First-principles data

Si(100)-(2×1) surface made up of H–Si–Si–NH2 dimers with all NH2 groups on one side of the row, band of the N-H stretch of NH bonded to Hf and Si (one mode per cell) at the reacting site after the step N-H* + HfCl4 → N-HfCl3* + HCl, 1.2 nm² cell | rev-vdW-DF2 (remark: not checked against measurements; the product may have lower forms) | infrared intensity I_⊥ (per cell, field perpendicular to the surface plane): 0.1 km/mol
hydroxylated (101) face of α-cristobalite SiO2 with 4.9 OH nm⁻² present as single silanols, band of the Si-O stretch of OH bonded to Hf and Si (mixed with the motion of the slab's own bonds; one mode per cell) at the reacting site after the step O-HfCl3* + H2S → O-HfCl2(SH)* + HCl (earlier: HfCl4 binds at O-H and loses Cl as HCl), 1.6 nm² cell | PBEsol (remark: not checked against measurements; the product may have lower forms) | infrared intensity I_⊥ (per cell, field perpendicular to the surface plane): 51 km/mol
β-Si3N4(0001) with 6.0 NH2/nm² and 6.0 NH/nm², band of the rock of NH2 bonded to Si (2 modes per cell) at the reacting site before the step N-H* + SiMe2(NMe2)2 → N-SiMe2(NMe2)* + HNMe2, 1.5 nm² cell | r2SCAN+rVV10 (remark: not checked against measurements; less sure, as it couples to atoms that were held) | infrared intensity I_⊥ (per cell, field perpendicular to the surface plane): 5.7 km/mol
hydroxyl-covered (0001) face of alpha-Al2O3 with 15.3 bridged OH groups/nm², band of the Al-O stretch of OH bonded to two Al (mixed with the motion of the slab's own bonds; 2 modes per cell) at the reacting site after the step O-H* + O-HfCl3* → (O)2HfCl2* + HCl (earlier: HfCl4 binds at O-H and loses Cl as HCl), 1.4 nm² cell | PBEsol (remark: not checked against measurements; the product may have lower forms; less sure, as it couples to atoms that were held; rough, from few k-points) | IR intensity per cell summed over both in-plane directions: 220 km/mol